[DFT (PBEsol)] rhombohedral Sr2CaPt7Al2 [R-3m]: density of states within about 0.4 eV of the Fermi energy = 0.404 states/eV per atom, GH = 60.52 GPa, VRH Young's modulus = 157.9 GPa, single-crystal elastic constant C11 = 224.9 GPa, single-crystal elastic constant C12 = 87.39 GPa, single-crystal elastic constant C13 = 88.64 GPa
[DFT (PBEsol)] rhombohedral Re3SnS4Te4 [R3m], substitutional selenium impurity at the tellurium site (Se_Te) (next to 2 Re and 1 Sn), 1 in 16: density of states within about 0.4 eV of the Fermi energy = 0.403 states/eV per atom